Calculated properties

Within DFT-HSE06, SnSi3S8 (No. 5) is found to have a calculated smallest direct gap of 3.516 eV.
AuNCO (No. 63) (under an applied pressure of 8 GPa) was studied in r2SCAN+D3(BJ), where its calculated smallest direct gap equals 1.090 eV.
YRhH6 (R-3m) (-3% uniaxial strain along [0001]) was studied in TASK, where its calculated smallest direct gap equals 2.898 eV.
CdGaSbS (R3m) (+3% biaxial strain in the (11-20) plane, other dimensions held) was studied in DFT-HSE06, where its calculated smallest direct gap equals 0.495 eV.
Within evGW0@r2SCAN, BaYLiTe3 (No. 11) (in the unit cell of BaYLiSe3) is found to have a calculated smallest direct gap of 1.235 eV.
HI3 (No. 11) was studied in HSE06+D3, where its calculated smallest direct gap equals 1.829 eV.
Within PBE0@PBE, zirconium silicate (No. 166) is found to have a calculated smallest direct gap of 4.013 eV.
Ga4AlBAs6 (P3m1) (+2% biaxial strain in the (11-20) plane, other dimensions held) was studied in DFT-HSE06, where its calculated smallest direct gap equals 0.576 eV, its strain-induced change in total energy equals 9.924 meV/atom and its half-trace of the in-plane stress tensor (compression negative) equals 3.610 GPa.
Within DFT-r2SCAN, Li2CaPbCl6 (R3) (+3% uniaxial strain along [0001]) is found to have a calculated smallest direct gap of 4.669 eV.
C40 CrSi2 (P6222) (+2% uniaxial strain along [11-20]) was studied in r2SCAN50, where its calculated smallest direct gap equals 4.376 eV. Experiment gives unstrained CrSi2 (P6222) a smallest direct gap of 0.67 eV (optical absorption).
Within GW (G₀W₀@PBE), HfZrO2Se2 (Pmm2) is found to have a calculated smallest direct gap of 1.623 eV.
C2HCl5 (No. 62) (under an applied pressure of 1.5 GPa) was studied in HSE06+D3, where its calculated smallest direct gap equals 6.215 eV.
CH3SiNO (No. 62) was studied in GW (G₀W₀@HSE06), where its calculated smallest direct gap equals 9.216 eV.
C18H8N4O2 (C2/m) (at 6 GPa) was studied in B1WC, where its calculated smallest direct gap equals 2.408 eV.
Within optB88-vdW, LuSc3In2F14 (Imm2) is found to have a calculated smallest direct gap of 3.905 eV.
GeAs4STe6 (No. 164) was studied in r2SCAN0, where its calculated smallest direct gap equals 1.055 eV.